Simulation summary

DFT-r2SCAN run on AlBO₃ [Pbcn] finished: density ρ = 3.54 g/cm³, energy relative to the most stable decomposition products = 59 meV atom⁻¹, E_coh per atom = 6.56 eV/atom
DFT-r2SCAN run on Na₄Mn₂Sc₃RhS₁₀ [P3m1] finished: formation enthalpy = -1.6 eV/atom
DFT-r2SCAN run on LiMn₂Pd₃ [Pmmm] finished: net magnetic moment μ = 0.0 μB/atom
r²SCAN+U run on MgNiO₂ [Fd3̄m] finished: K_0 = 189 GPa